DFT results

compound & system & method & remark & Ni 2p binding energy minus that of interstitial nickel in charge state 0 [eV] \\
\hline
Si & Ni in an interstitial position neighboring a substitutional Se impurity, charge 0, atom: Ni with 6 Si at 2.26 to 2.43 Å, part of the defect & HSE06 ΔSCF on r2SCAN geometries & such values missed their lab check, which had only other elements; one k-point can split like atoms by about 0.3 eV & -0.06 \\